Calculated properties

optB88-vdW//rev-vdW-DF2 run on reaction Hf(CH3O)(MeCp)2(CH3)(NH2)* → Hf(CH3O)(MeCp)2(CH3)(NH)* + H* on Hf/N-terminated HfN(100) (remark: the same calculation in rev-vdW-DF2 missed its lab check; DFT didn't follow the whole path) finished: reaction barrier measured from the adsorbed reactant = 1.16 eV
r2SCAN+rVV10//rev-vdW-DF2 run on Rh(CH₂CHCH₂)(CO)₂* dissociation into Rh(CO)₂* and CH₂CHCH₂* on Rh(100) (remark: the same calculation in rev-vdW-DF2 missed its lab check; it probably has a faster way to split) finished: reaction barrier measured from the adsorbed reactant = 0.31 eV, ETS relative to the gas-phase reactant = -4.05 eV
RPBE//rev-vdW-DF2 run on CH₂CCHC(CH₂)O* → CH₂C(O)CHCCH* + H* on Al/Ru-terminated RuAl(110) finished: reaction barrier measured from the adsorbed reactant = 0.26 eV
RPBE//rev-vdW-DF2 run on reaction Ru(cymene)(tmm)* → Ru(CH2C(CH)CH2)(cymene)* + H* on Ru(0001) precovered with 7.5 CO per nm², 1.59 nm² cell, cymene: p-cymene, tmm: trimethylenemethane (remark: a lower path may have been missed; the reactant is unbound in this method, so this means little) finished: reaction barrier measured from the adsorbed reactant = 0.55 eV
rev-vdW-DF2 run on the reaction cyclo[CH2CHCHCH2CHCHCHCH]* → cyclo[CCH2CHCHCHCHCH2CH]* + H* on Al/Cu-terminated θ-CuAl2(101) (remark: this method missed its lab check; the surface itself rearranges) finished: reaction barrier measured from the adsorbed reactant = 1.13 eV
RPBE//rev-vdW-DF2 run on reaction MoI* → Mo* + I* on Mo/Si-terminated tetragonal MoSi2(110) finished: reaction barrier measured from the adsorbed reactant = 0.70 eV
r2SCAN+rVV10//rev-vdW-DF2 run on dissociation of adsorbed Ni(PF₃)₂ into adsorbed Ni(PF₃) and PF₃ on Ni/Si-terminated NiSi(010) (lattice parameters b < a < c) (remark: the same calculation in rev-vdW-DF2 missed its lab check) finished: reaction barrier measured from the adsorbed reactant = 0.73 eV
RPBE//rev-vdW-DF2 run on SiI₃CH₃* → CH₃* + SiI₃* on Si-terminated Mo₅Si₃(110) (remark: only an estimate, as no saddle converged; the reactant is unbound in this method, so this means little) finished: reaction barrier measured from the adsorbed reactant = 0.90 eV
rev-vdW-DF2 run on reaction CH3OH* → CH3* + OH* on Ir(111) precovered with 1.9 hfac per nm², 1.61 nm² cell, hfac: hexafluoroacetylacetonate (remark: this method missed its lab check on clean surfaces' barriers) finished: reaction barrier measured from the adsorbed reactant = 2.14 eV, ETS relative to the gas-phase reactant = 1.22 eV
optB88-vdW//rev-vdW-DF2 run on (CH₃)₃CNH₂* → (CH₃)₃CNH* + H* on Mo(110) precovered with 1.7 C₆H₆/nm², supercell area of 1.75 nm² (remark: the same calculation in rev-vdW-DF2 missed its lab check on clean surfaces' barriers) finished: reaction barrier measured from the adsorbed reactant = 0.80 eV
r2SCAN+rVV10//rev-vdW-DF2 run on reaction SiH₃CH₃* → CH₃* + SiH₃* on Si-terminated tetragonal WSi₂(112) precovered with 8.0 Cl per nm², supercell area of 1.24 nm² (remark: the same calculation in rev-vdW-DF2 missed its lab check on clean surfaces' barriers; the surface itself rearranges; the layer rearranges into a lower form than its reference; the layer has a lower arrangement that the search missed; counts from the reactant's rearranged layer; the top may be too high, as its layer is in a higher form than the reactant's; may include a further rebuilding of the surface; only an estimate, as no saddle converged) finished: reaction barrier measured from the adsorbed reactant = 3.14 eV
optB88-vdW//rev-vdW-DF2 run on Al(CH₃CH(CH₂)CH₃)3* -> Al(CH₃CH(CH₂)CH₃)2* + CH₃CH(CH₂)CH₃* on Al/Ni-terminated NiAl(110) with 1.8×10¹⁴ PF₃ cm⁻² preadsorbed, supercell area of 1.64 nm² (remark: the same calculation in rev-vdW-DF2 missed its lab check on clean surfaces' barriers; an adsorbed state may be short-lived; the saddle has no imaginary mode on a rigid slab) finished: reaction barrier measured from the adsorbed reactant = 0.28 eV
optB88-vdW//rev-vdW-DF2 run on the reaction SiH3CH3* → CH3* + SiH3* on Si-terminated MnP-type RhSi(011) (axes b < a < c) precovered with 4.4 PF3 per nm², 1.58 nm² cell (remark: the same calculation in rev-vdW-DF2 missed its lab check on clean surfaces' barriers; only an estimate, as no saddle converged) finished: reaction barrier measured from the adsorbed reactant = 2.50 eV, Ea of the reverse step, with the products adsorbed apart as the reference = 2.66 eV, ETS relative to the gas-phase reactant = 2.07 eV
optB88-vdW//rev-vdW-DF2 run on reaction Hf(N(CH3)2)2(Cp)* → Hf(N(CH3)2)(Cp)* + N(CH3)2* on Si-terminated HfSi(210) (axes b < c < a) (remark: the same calculation in rev-vdW-DF2 missed its lab check) finished: reaction barrier measured from the adsorbed reactant = 1.05 eV
rev-vdW-DF2 run on reaction Al(CH3)(Cp)* → Al(CH3)* + (Cp)* on Al/Cu-terminated η2-CuAl(001) (axes b < c < a) (remark: this method missed its lab check; the saddle has no imaginary mode on a rigid slab) finished: reaction barrier measured from the adsorbed reactant = 0.08 eV
rev-vdW-DF2 run on surface reaction SiBr₃CH₃* → SiBr₃* + CH₃* on the Si termination of TiSi(210) indexed with b < c < a (remark: this method missed its lab check; only an estimate, as no saddle converged) finished: reaction barrier measured from the adsorbed reactant = 0.68 eV, ETS relative to the gas-phase reactant = -0.09 eV